Computed values

| Compound | Space group | System | Functional | Result | experimental value |
|---|---|---|---|---|---|
| MoFeB | Fmmm | - | PBE | cell volume per atom 10.9 A^3/atom | - |
| ordered AlP0.875As0.125 | Pmm2 | - | PBE0@PBE | computed band-gap energy 2.87 eV | - |
| wurtzite AlN | P63mc | -0.75% biaxial strain in the (0001) plane | r2SCAN | low-frequency dielectric constant 8.1 | unstrained AlN (2H, P63mc): static permittivity 8.5 |
| PtAs2 | P-3m1 | - | r2SCAN+D3(BJ) | density of states within about 0.4 eV of the Fermi energy 0.440 states/eV per atom | - |